Computed values

compound & symmetry & case & theory & remark & result \\
\hline
Li3O10Ti2V3 & P1, no. 1 & - & r²SCAN+U & - & maximum local magnetic moment 1.50 Bohr magnetons; saturation magnetization 0.00 T; magnetic energy difference ΔE = E_other − EFM (lowest-energy other order) -25 meV per magnetic atom \\
BeCu2GeTe4 & I-4, no. 82 & - & DFT-HSE06 & - & κL along the highest-κL direction (BTE, HSE06, 300 K) 9.90 W m-1 K-1 \\
Mo9Se11 & Cmcm, no. 63 & - & DFT-r2SCAN & the magnetic order is undecided & magnetization M 0.00 μB/atom \\
InS2Tl-III & - & - & phonons at Γ and the response to a field (r²SCAN+rVV10) & - & static dielectric constant used in AMSET 32.6; effective polar optical phonon energy ħω_po 28 meV \\
Al2CaO4-II & - & - & DFT-r2SCAN & without LO-TO splitting & top zone-centre optical mode 893 1/cm \\
Bi2CuFeO6(10-14) & R3, no. 146 & - & r²SCAN+U & - & surface formation energy 0.98 J/m² \\
La2ZnTiO6 & P21/c & - & DFT-r2SCAN & - & theoretical density 6.54 g/cm³; energy above the convex hull of competing phases -2 meV atom⁻¹; E_coh 6.38 eV per atom \\
Ti7Al6 & R-3m & (01-12) surface & DFT-r2SCAN & - & surface formation energy 1.78 J/m² \\
MgBeSe2 & I-42d & - & a thermal average over PBEsol's bands (fitted to HSE06's, with spin-orbit coupling) & - & valence-band conductivity effective mass based on HSE06 bands 0.885 mₑ \\
triclinic NiO6V2 & - & - & Boltzmann equation in r²SCAN+U & without scattering by spins & lattice thermal conductivity anisotropy κ_max/κ_min at 300 K (r2SCAN+U, BTE) 1.47; r2SCAN+U phonon thermal conductivity at 300 K in the direction of poorest heat conduction 4.65 W m-1 K-1; directionally averaged κL at 300 K (BTE, r2SCAN+U) 5.79 W m-1 K-1 \\
Be2S3Zn & Fdd2, no. 43 & - & DFT-r2SCAN & - & static dielectric constant 7.8 \\
wolframite-type NiO4W & - & - & Meep, on r²SCAN+U with the gap of HSE06 & - & wire-grid polarizer extinction ratio at 248 nm 23.4 dB; WGP transmission T (λ = 248 nm) 42 % \\